At the HSE06 level, the oxygen vacancy (V_O) close to the interface of arsenic-terminated GaAs(001) with Al₂O₃ (in amorphous Al₂O₃, 4.7 Å from interface 1, where the upper (001) face of GaAs, terminated by As, meets Al₂O₃, with 2 bonds to Al) (remark: one site in one model; one charge is only metastable; this method missed its lab check) shows a defect transition level (+1/0) above E_V of GaAs of -1.02 eV, a (+1/0) charge transition level below the CBM of GaAs of 2.27 eV, an ε(+1/0) − E_VBM, a-Al₂O₃ of 2.89 eV and an E_C − E_t (+1/0, a-Al₂O₃) of 2.55 eV. At the r²SCAN level, H interstitial near the interface between HfO₂ and Ga-terminated GaAs(001) (5.4 Å into the GaAs from interface 2, the lower cation-terminated (001) face of GaAs against HfO2, bonded to 1 As + 1 Ga at charge +1, bonded to 1 Ga at charge -1) (remark: one site in one model; its depth differs with its charge; the same calculation in HSE06 missed its lab check) shows a defect transition level (+1/-1) above E_V of GaAs of 0.61 eV.